When the Rb$_2$VF$_2$Cl$_4$ (110) surface [C2/m] (film thickness 16.8 Å) is calculated with HSE, the mean distance to the nearest neighbour is 2.337 Å, the distance between the film's outermost nuclei is 14.69 Å and the shortest distance between two atoms is 1.766 Å.

We ran HSE on the BaZnSe$_2$ (101) surface [P4$_2$/m] (film thickness 4.3 Å) and found that its mean distance to the nearest neighbour is 2.556 Å, its distance between the film's outermost nuclei is 2.621 Å and its shortest distance between two atoms is 2.310 Å.

We ran HSE on the (100) surface of Rb2UO4 [I4/mmm] (6.5 Å film) and found that its mean distance to the nearest neighbour is 2.216 Å, its distance between the film's outermost nuclei is 4.451 Å and its shortest distance between two atoms is 1.833 Å.

When a sheet of Pd$_2$S$_3$ [Pmmn] (number of layers: 2) is calculated with HSE06+D3, the mean distance to the nearest neighbour is 2.228 Å, the height between the outermost atoms is 9.981 Å and the mean spacing of the layers is 6.435 Å.